First-principles data

LDA predicts that a sheet of BiBr3 (space group C2/m) (2 layers) has an ionization energy of 7.0 eV.

vdW-DF-cx predicts that GaAl2Li3O6 (space group C2/m) has a harmonic average of the effective mass of holes over crystal directions of 1.408 mₑ and a mixing energy relative to LiAlO2 and LiGaO2 in the R-3m structure of 7.065 meV per atom.

LDA gives γ-indium monoselenide (space group R3m) (remark: doubtful: the gap is so narrow that the bands may be crossed or inverted) a theoretical VBM–CBM gap of 0.1 eV. Experiment gives it a band gap of 1.25 eV (γ, single crystal, 298 K, PL peak energy, exfoliated multilayer flake about 20 nm thick, photoluminescence).

SevenNet-0 (machine-learned potential) gives MgLu2Ga (space group Fm-3m) a ΔEf of -0.3 eV per atom.